First-principles data

We ran DFT (r2SCAN) on polar orthorhombic (Pca21) HfO2 with Ce on 25% of the cation sites (no applied stress, one SQS realization with cell contents Hf24Ce8O64) (remark: not checked against measurements) and found that its Hill-averaged bulk modulus is 209 GPa and its shear modulus (Voigt–Reuss–Hill average) is 94 GPa.
We ran DFT (PBEsol) on the polar Pca2₁ phase of Hf0.5Zr0.5O2 with 12.5 cat.% Fe and compensating vacancies on 3.12% of O sites (no applied stress, one SQS realization with cell contents Hf14Zr14Fe4O62) (remark: not checked against measurements) and found that its Hill-averaged bulk modulus is 179 GPa and its shear modulus (Voigt–Reuss–Hill average) is 79 GPa.
When Sn-doped, O-deficient polar orthorhombic Pca2_1 ZrO2 with Sn on 6.25% of cation sites and uncompensated vacancies on 1.56% of O sites (no applied stress, one SQS realization with cell contents Zr30Sn2O63) is calculated with DFT (LDA) (remark: not checked against measurements), the Hill-averaged bulk modulus is 205 GPa and the shear modulus (Voigt–Reuss–Hill average) is 102 GPa.
When the polar Pca2₁ phase of ZrO2 with 6.25 cat.% Co and compensating vacancies on 3.12% of O sites (no applied stress, one SQS realization with cell contents Zr30Co2O62) is calculated with DFT (r2SCAN) (remark: not checked against measurements), the Hill-averaged bulk modulus is 188 GPa and the shear modulus (Voigt–Reuss–Hill average) is 91 GPa.
We ran hybrid DFT (HSE06) on the polar Pca2₁ phase of ZrO2 with 3.12 cat.% Cd and compensating vacancies on 1.56% of O sites (no applied stress, one SQS realization with cell contents Zr31CdO63) (remark: not checked against measurements) and found that its Hill-averaged bulk modulus is 204 GPa and its shear modulus (Voigt–Reuss–Hill average) is 101 GPa.
When polar o-ZrO2 co-doped on the cation sublattice with Ga (3.12%) and Ta (3.12%) (no applied stress, one SQS realization with cell contents Zr30GaTaO64) is calculated with DFT (LDA) (remark: not checked against measurements), the Hill-averaged bulk modulus is 217 GPa and the shear modulus (Voigt–Reuss–Hill average) is 106 GPa.
We ran r2SCAN+rVV10 on monoclinic P21/c ZrO2 co-doped with Y (12.5%) and Ta (12.5%) on the cation sublattice (no applied stress, one SQS realization with cell contents Zr24Y4Ta4O64) (remark: not checked against measurements) and found that its Hill-averaged bulk modulus is 154 GPa and its shear modulus (Voigt–Reuss–Hill average) is 90 GPa.
When polar orthorhombic (Pca21) ZrO2 with Si on 6.25% of the cation sites, with the dopants filling adjacent cation planes in turn, normal to the polar phase's b axis (stress-free, Zr30Si2O64 cell) is calculated with DFT (LDA) (remark: not checked against measurements), the Hill-averaged bulk modulus is 208 GPa and the shear modulus (Voigt–Reuss–Hill average) is 92 GPa.
When polar orthorhombic (Pca21) ZrO2 with uncompensated vacancies on 6.25% of the O sites (stress-free, Zr32O60 cell) is calculated with hybrid DFT (HSE06) (remark: not checked against measurements), the Hill-averaged bulk modulus is 194 GPa and the shear modulus (Voigt–Reuss–Hill average) is 104 GPa.
When B-doped m-ZrO2 (P21/c), 12.5 cat% B, with 3.12% compensating O vacancies (no applied stress, one SQS realization with cell contents Zr28B4O62) is calculated with r2SCAN+rVV10 (remark: not checked against measurements), the Hill-averaged bulk modulus is 179 GPa and the shear modulus (Voigt–Reuss–Hill average) is 80 GPa.
We ran DFT (PBEsol) on the polar Pca2₁ phase of Hf0.5Zr0.5O2 with 6.25 cat.% Er and compensating vacancies on 1.56% of O sites (no applied stress, one SQS realization with cell contents Hf15Zr15Er2O63) (remark: not checked against measurements) and found that its Hill-averaged bulk modulus is 209 GPa and its shear modulus (Voigt–Reuss–Hill average) is 100 GPa.
When tetragonal (P42/nmc) ZrO2 with Al on 12.5% of the cation sites, Ge on 6.25% of the cation sites and compensating vacancies on 3.12% of the O sites (stress-free, one quasi-random Zr26Al4Ge2O62 cell) is calculated with r2SCAN+rVV10 (remark: not checked against measurements; the tetragonal cell is distorted, and is tetragonal only on average), the Hill-averaged bulk modulus is 183 GPa and the shear modulus (Voigt–Reuss–Hill average) is 60 GPa.